Computed values

4H-SiC (P63mc), silicon on the carbon site complexed with carbon on the silicon site (Si_C–C_Si), 4H polytype, charge +1, spin 1/2, on the hexagonal site of C and the quasi-cubic site of Si, about Cs symmetry, nucleus: Si with 4 C at 1.88 to 1.90 Å, 4.84 Å from the atom with the most spin, mean of 2 alike by hybrid DFT (HSE06) (remark: rough, as it's sensitive to the k-mesh; the isotropic part lacks core polarization) => isotropic ²⁹Si hyperfine coupling a 8.07 MHz, axial ²⁹Si hyperfine coupling b (A∥ = a + 2b) -4.38 MHz
diamond cubic Si (Fd-3m), substitutional antimony atom complexed with a substitutional gold atom (Sb_Si–Au_Si), charge -1, spin 1/2, about Cs symmetry, nucleus: Si with 4 Si at 2.34 to 2.36 Å, 5.82 Å from the atom with the most spin, mean of 2 alike by r²SCAN on HSE06 geometries (remark: the isotropic part lacks core polarization) => isotropic ²⁹Si hyperfine coupling a -12.2 MHz, axial ²⁹Si hyperfine coupling b (A∥ = a + 2b) -2.03 MHz
beta-Si3N4 (P63/m), technetium replacing silicon (Tc_Si), charge -2, spin 1/2, about C1 symmetry, nucleus: Si with 4 N at 1.65 to 1.76 Å, 3.03 Å from the atom with the most spin by DD-PBE0 on HSE06 geometries (remark: the isotropic part lacks core polarization) => isotropic ²⁹Si hyperfine coupling a -34.4 MHz, axial ²⁹Si hyperfine coupling b (A∥ = a + 2b) -1.34 MHz